Computed values

| compound | symmetry | system | functional | remark | result |
|---|---|---|---|---|---|
| monoclinic As2Se3 | P21/c | Pd on As's site, on the 4e site with 3 Se neighbours at a mean 2.42 Å | DFT-HSE06 | a charge may not be stable; a further charge may be stable | minimum stable charge state -3 e |
| a-Ga2O3 | - | Ga atom (bonded to 5 O; to 6 O without the defect; 2.29 Å from the defect) at an O vacancy with one H 2.6 Å away (charge -1; as H on metal; the missing O was bonded to 4 Ga; the metals nearest to the vacant site are Ga at 1.5 Å, Ga at 1.8 Å, Ga at 2.3 Å, Ga at 2.3 Å and Ga at 3.3 Å) | DFT-r2SCAN | such values missed their lab check; a learned potential made the glass; metals trap two of the electrons | ⁷¹Ga quadrupolar coupling constant C_Q -18.3 MHz; asymmetry parameter of the nuclear quadrupole interaction 0.19 |